Calculated properties

monoclinic WMo<sub>2</sub>S<sub>2</sub>Se<sub>4</sub> (No. 8), uniaxially strained by +1.2% along [010] by r2SCAN+D3(BJ) (remark: without LO-TO splitting) -> top optical phonon 410 cm-1
rhombohedral CaZnPH (No. 166) by rev-vdW-DF2 (remark: without LO-TO splitting) -> top optical phonon 1319 cm-1
cubic LaPdP (No. 216) by AM05 (remark: without LO-TO splitting) -> top optical phonon 196 cm-1
tetragonal Ir<sub>5</sub>Ni (No. 123) by PET-OMat-S (machine-learned potential) (remark: without LO-TO splitting) -> top optical phonon 243 cm-1